{"compound": "CoRuSnTi", "space_group": "F-43m, No. 216", "method": "r2SCAN", "electrons per atom (filled shells, Sn 5s)": 1.3, "band centre from the Fermi level (filled shells, Sn 5s) [eV]": -8.94, "electrons per atom (filled shells, Sn 5p)": 3.0, "band centre from the Fermi level (filled shells, Sn 5p) [eV]": -4.17}
{"compound": "SSc4Se2", "space_group": "Cmmm, No. 65", "method": "r2SCAN", "mean Bader basin volume (Sc) [Å³]": 15.5, "mean Bader basin volume (Se) [Å³]": 30.2, "mean Bader basin volume (S) [Å³]": 25.8}